Simulation summary

| compound | symmetry | system | method | remark | result |
|---|---|---|---|---|---|
| •Si≡Si3 defect near the Al2O3/Si(001) interface | - | 0.5 Å into the Si from interface 2, the lower (001) face of Si against Al2O3, total charge 0, reaction: Si• + H2O → Si-OH + H | LC-ωPBE | one path at one site in one model; the released atom ends up bonded, not free; an end point may not be fully relaxed; not checked against measurements | ETS relative to neutral DB + H2O(g) 1.11 eV |
| Si(100)-(2×1), with one Cl on each dimer atom | - | C atom (bonded to H, C and N; one of 2 alike) of intact adsorbed imidazole, coverage 0.85 per nm² | r²SCAN on r²SCAN+rVV10 geometries | a bond of the surface opens; less sure, as electrons probably drifted into a level that the hole pulls down | q_Bader(C) with the core hole (hole charge included) -0.78 e; extra electrons in the adsorbate's Bader volumes with the core hole relative to the ground state (overestimate of charge transfer) 0.24 |
| zinc-blende CdS | F-43m | interstitial As | DFT-HSE06 | a lower state may be missing; this method missed its lab check | (+/0) level relative to the valence band maximum 1.55 eV; (+/0) level's depth below the conduction band minimum 0.55 eV |
| amorphous In-Ga-Zn oxide (In:Ga:Zn = 1:2:1) | - | O atom (bonded to 2 In, 1 Ga and 1 Zn; 2.81 Å from the defect) at an O vacancy holding one H (charge +1; as H on metal; the missing O was bonded to 1 In, 1 Ga and 1 Zn; nearest metals Ga at 1.8 Å, In at 2.1 Å, Zn at 2.5 Å, Ga at 2.8 Å and Zn at 3.4 Å) | DFT-r2SCAN | not checked against measurements; a learned potential made the glass; without the cell's charged background, about 0.2 eV higher per unit of positive charge; with the core hole its sign may differ | initial-state chemical shift of the O 1s binding energy from its mean in the defect-free film 0.33 eV; O 1s binding energy shift in the initial-state approximation, relative to the same atom without the defect 0.07 eV |
| TaC | Fm-3m, #225 | Ru diffusion by exchange with a vacancy, occupying the Ta lattice site, associated with a missing Ta atom | DFT-r2SCAN | not checked against measurements; activation energies built on it missed their lab check | barrier to long-range 3D migration 4.73 eV; highest transition-state energy among the impurity hops, referenced to the ground-state impurity–vacancy complex 3.22 eV |
| atomic chlorine adsorbed on HfN(100) exposing both Hf and N atoms | - | - | detailed balance with unit sticking on r²SCAN+rVV10//rev-vdW-DF2 | the same calculation in rev-vdW-DF2 missed its lab check on binding energies; the program warned about an electronic state | log10(kd/s⁻¹) for desorption at 200 °C -39.6; log10(kd/s⁻¹) for desorption at 300 °C -30.3; log10(kd/s⁻¹) for desorption at 400 °C -23.7 |
| Al/Ir-terminated IrAl(110) with one Al atom 4.4 Å below the surface replaced by Cl | - | - | BEEF-vdW on rescaled rev-vdW-DF2 geometries | the same calculation in rev-vdW-DF2 missed its lab check on pure metals | ΔE for host + HCl(g) → host with Cl replacing one Al + ½ H2(g) + Al(s) 7.27 eV |
| O vacancy with 2 neighboring O replaced by 2 N, near the a-HfO2/a-In3GaZn2O8 interface | - | in the amorphous HfO2, 0.1 Å away from interface 1 | DFT-HSE06 | one site in one model; the defect moves or rebonds away from this site | net spin polarization N↑ − N↓ in charge state +4 0.00 μ_B |
| Al | Fm-3m | in shear on (110) along [1-10], other stresses relaxed | DFT-r2SCAN | not checked against measurements; approximate; only a few wavevectors were tested | soft-phonon-limited theoretical strength (true stress) 6.04 GPa; engineering shear strain γ at first instability 19.6 % |
| InGaZnO4 | P2/m, #10 | substitutional Se on the O site, cation-ordered structure, O site coordinated by 1 Ga + 3 In, average distance 2.15 Å, total magnetic moment 1 μB for q = +1 and 0 μB for q = 0, metastable configuration for q = +1 | DFT-r2SCAN | one charge is never the lowest (negative U) | mass-weighted lattice relaxation ΔQ between the +1 and 0 charge states 2.31 amu^½ Å; largest single-atom relaxation between charge states +1 and 0 0.16 Å |
| α-cristobalite SiO2(101) with 4.9 single silanols per nm² | - | surface O atom (bonded to H and Si, and to Sn of the adsorbate; donating an H bond to O; 0.1 Å below the adsorbate-free surface's top heavy atom) beside the adsorbed product of the step Sn-O-H* + Hf(NMe2)4 → Sn-O-Hf(NMe2)3* + HNMe2 (earlier: SnCl4 binds at O-H and loses Cl as HCl, then H2O replaces the grafted group's Cl with OH, releasing HCl (three times)), coverage 0.61 per nm² | PBEsol ΔSCF on r²SCAN+rVV10 geometries | its lab check passed, but had no case like this; the product may have lower forms | O 1s core ionization energy (relative to the vacuum level of the surface with no adsorbate, calibrated using one experimental peak) 539.24 eV; O 1s BE shift from the substrate signal 1.29 eV |
| clean (110) surface of tungsten | - | reaction [C4H7O]* + HfCl4 → Cl* + [C4H7O]HfCl3* at a full inhibitor layer of butanoic acid (bound by nPrCOOH → C4H7O* + O* + ½ H2; 4.0 per nm²), 1.48 nm² surface unit cell, gas-phase pressure of 10 Pa | transition-state theory on r²SCAN+rVV10 | not checked against measurements; with estimated vibrations | lg(A/s⁻¹) for the forward reaction of the adsorbed reactant, T = 250 °C 13.1; log k (base 10, k in s⁻¹) for the surface reaction from the adsorbed state at 250 °C 6.4 |